Calculated properties

| Crystal | System | Method | Remark | Result |
|---|---|---|---|---|
| *CH3CNC → *CH2CNC + *H over Rh(111) | - | optB88-vdW//rev-vdW-DF2 | not checked against measurements | ΔE_r (each adsorbed species calculated separately) 0.10 eV |
| clean ruthenium (0001) surface | reaction Si(OH)(OtBu)3 → Si(OtBu)3* + OH* (Si(OH)(OtBu)3 = tris(tert-butoxy)(hydroxy)silane), slab cell with a surface area of 1.01 nm² | rev-vdW-DF2//r²SCAN+rVV10 | not checked against measurements | ΔE, separated reactants → adsorbed products, annealed surface -1.57 eV |
| amorphous Al2O3 with 7.2 OH per nm² | reaction HCOOH → O2CH* + H* (by O-H scission), 1.11 nm² cell | r²SCAN+rVV10 | not checked against measurements; one patch of a glass that a learned potential made; the slab has a lower form | ΔE, separated reactants → adsorbed products, annealed surface -1.50 eV |
| step in which adsorbed MoOF4 and adsorbed Si react to give adsorbed MoOF3 and adsorbed SiF on Mo(110) | - | rev-vdW-DF2 | this method puts whole depositions too far uphill | ΔE_r (each adsorbed species calculated separately) -0.81 eV |
| β-Si3N4(0001) with 6.0 OH and 6.0 NH per nm² | reaction Ru(acac)2(CO)2 → Ru(acac)2(CO)* + CO (Ru(acac)2(CO)2 = bis(acetylacetonato)dicarbonylruthenium), 1.50 nm² cell | rev-vdW-DF2//r²SCAN+rVV10 | not checked against measurements; the slab has a lower form | ΔE, separated reactants → adsorbed products 0.52 eV; reaction energy from the separated reactants to the separated products 0.70 eV; gaseous product desorption energy 0.18 eV |
| bare W(110) | reaction MoCl5 → MoCl5* (between the inhibitors) at a full inhibitor layer of hexanethiol (bound by HexSH → C6H13S* + ½ H2; 6.1 per nm²), less one molecule per cell,, 1.48 nm² cell | optB88-vdW//r²SCAN+rVV10 | not checked against measurements; the inhibitors move aside, over an unknown barrier; the reference layer relaxed to a lower form | ΔE, separated reactants → adsorbed products -3.30 eV |
| SiOCH model surface of methylated a-SiO2 (2.8 Si-CH3/nm², 1.4 OH/nm²) | reaction BuNH2 → C4H10N* + H* (by N-H scission, opening one of the surface's Si-O bonds; BuNH2 = butylamine), slab cell with a surface area of 1.45 nm² | rev-vdW-DF2//r²SCAN+rVV10 | not checked against measurements; one patch of a glass that a learned potential made; the slab may have a lower form | ΔE, separated reactants → adsorbed products -0.50 eV |
| splitting of chemisorbed CH3CH2CHC into adsorbed CH3CHCHC and a hydrogen adatom on Si-terminated Mo3Si(110) | - | RPBE//rev-vdW-DF2 | not checked against measurements | ΔE_r (each adsorbed species calculated separately) 0.44 eV |
| clean copper (111) surface | reaction Mo(CO)6 → Mo(CO)5* + CO*, slab cell with a surface area of 0.88 nm² | RPBE//r²SCAN+rVV10 | not checked against measurements | ΔE, separated reactants → adsorbed products 0.74 eV |
| bare TiN(100) | reaction C2H3O2* → CH3* + CO2 at a full inhibitor layer of acetic acid (bound by AcOH → C2H3O2* + ½ H2; 5.6 per nm²), 1.78 nm² cell | RPBE//r²SCAN+rVV10 | r2SCAN+rVV10 missed its lab check on layers' densities and losses | reaction energy excluding product desorption 2.24 eV; reaction energy including product desorption 1.84 eV; gaseous product desorption energy -0.40 eV |
| reaction Ir(hfac)* → Ir* + hfac* on Ir(111) | hfac: hexafluoroacetylacetonate | RPBE//rev-vdW-DF2 | this method puts whole depositions too far uphill | ΔE_r (each adsorbed species calculated separately) 1.91 eV |
| elementary step Al(CH3CH(CH3)O)I* → AlI* + CH3CH(CH3)O* over γ-TiAl(110) with Al termination | - | r²SCAN+rVV10//rev-vdW-DF2 | this method puts whole depositions too far uphill; the slab's lower magnetic state isn't used | ΔE_r (each adsorbed species calculated separately) 0.39 eV |
| m-HfO2(-111) surface with mixed hydroxylation, 2.3 bridging and 2.3 terminal OH per nm² | reaction O-Hf(C5H5)(NMe2)2* + OH → O-Hf(C5H5)(NMe2)(OH)* + NMe2 (ligand's substitution by a radical; following O-H* + HfCp(NMe2)3 → O-Hf(C5H5)(NMe2)2* + HNMe2; the grafted Hf is bonded to two O of the surface), lateral cell area of 1.31 nm² | HSE06-D3(BJ)//r²SCAN+rVV10 | not checked against measurements | reaction energy from separated reactants to separated products -2.09 eV |
| Si(100)-(2×1), with one F on each dimer atom | etch step (*Si)SiF3 → *SiF + SiF2(g) (SiF2 leaving; once the site has reacted with 2 F2), 1.18 nm² cell | r²SCAN+rVV10 | not checked against measurements | reaction energy to the adsorbed products, before desorption 2.15 eV |
| the reaction SiH2CH3* → SiHCH3* + H* on Ni/Si-terminated NiSi(111) | - | r²SCAN+rVV10//rev-vdW-DF2 | not checked against measurements | ΔE_r (each adsorbed species calculated separately) -0.58 eV |
| the reaction Al(N(CH3)2)F* → Al(N(CH3)2)* + F* on Al/Ni-terminated NiAl(110) | - | rev-vdW-DF2 | this method puts whole depositions too far uphill | ΔE_r (each adsorbed species calculated separately) 1.16 eV |
| the reaction COOH* → CO* + OH* on Si-terminated CoSi2(111) | - | rev-vdW-DF2 | not checked against measurements | ΔE_r (each adsorbed species calculated separately) -0.76 eV |
| the reaction NHN* → N2* + H* on Hf/N-terminated HfN(100) | - | r²SCAN+rVV10//rev-vdW-DF2 | not checked against measurements; the program warned about an electronic state | ΔE_r (each adsorbed species calculated separately) -0.19 eV |
| reaction Ti(CH3CH(CH3)O)2* + H* → Ti(CH3CH(CH3)O)* + CH3CH(CH3)OH* on Al-terminated Al3Ti(110) | - | rev-vdW-DF2 | this method puts whole depositions too far uphill | ΔE_r (each adsorbed species calculated separately) 1.64 eV |
| reaction RhF(a) → Rh(a) + F(a) on RhAl(110) with a mixed Al/Rh termination | - | RPBE//rev-vdW-DF2 | this method puts whole depositions too far uphill | ΔE_r (each adsorbed species calculated separately) -0.52 eV |
| the reaction CH3CO* → CH2CO* + H* on Co(0001) | - | rev-vdW-DF2 | not checked against measurements | ΔE_r (each adsorbed species calculated separately) 0.13 eV |
| the reaction SiHN(CH3)2* → N(CH3)2* + SiH* on Si-terminated NbSi2(10-12) | - | r²SCAN+rVV10//rev-vdW-DF2 | not checked against measurements | ΔE_r (each adsorbed species calculated separately) -0.48 eV |
| reaction Mo((CH3)3CN)2(N(CH3)2)(NH3)* → Mo((CH3)3CN)2(NH3)* + N(CH3)2* on Mo/N-terminated β-Mo2N(001) | - | optB88-vdW//rev-vdW-DF2 | this method puts whole depositions too far uphill; the program warned about an electronic state | ΔE_r (each adsorbed species calculated separately) 0.03 eV |
| the reaction Al(CH3CH(CH2)CH3)3* + CuI* → Al(CH3CH(CH2)CH3)3I* + Cu* on Al-terminated θ-CuAl2(001) | - | optB88-vdW//rev-vdW-DF2 | this method puts whole depositions too far uphill; the surface itself rearranges | ΔE_r (each adsorbed species calculated separately) 0.16 eV |